Ba₂PdZn₄Ge₃ (space group No. 21), Al_{Zn} center (site 3 of 3), 1 in 12 by HSE (remark: doubtful: it includes the strain energy of another functional's geometry) → ΔE_sub -0.27 eV
Mg₇Sc (space group No. 225) by r²SCAN → electronic DOS in a window of about ±0.4 eV centered on the Fermi energy 0.684 states/eV per atom